First-principles data

formula	case	theory	remark	monolayer 2D elastic constant C11 [N/m]	monolayer 2D elastic constant C12 [N/m]
an antiparallel bilayer of CdI2 sliding from AbC AcB to AbC BaC stacking	sites lettered from the bottom, anions in capitals	r2SCAN+rVV10	not checked against measurements	30.3	10.2
sliding vdW homobilayer of GaS (0° twist, initial stacking AbbA BccB, final stacking AbbA CaaC)	compressive normal stress of 8 GPa across the layers, letters run bottom to top, capital letters denote anions	LDA	not checked against measurements	94.0	22.5
an antiparallel bilayer of CdI2-type PbBr2 sliding from AbC AcB to AbC BaC stacking	sites lettered from the bottom, anions in capitals	r2SCAN+rVV10	not checked against measurements	15.8	3.8
a bilayer of α-In2Se3-type In2S3 (fourfold side down) on α-In2Se3-type In2S3 (fourfold side up) sliding from AcBbA BcCaB to AcBbA CaAbC stacking	at -4% biaxial strain, sites lettered from the bottom, anions in capitals	rev-vdW-DF2	not checked against measurements	96.2	42.9